DFT results

revPBE run on ordered Sn₀.₅Si₀.₅S₂ (I4̄) finished: excess enthalpy over a mechanical mixture of I4̄2d SnS₂ and I4̄2d SiS₂ = -17.73 meV per atom